Calculated properties

BaSrAuP (F-43m) was studied in r²SCAN, where its volume per atom equals 28.6 A^3/atom.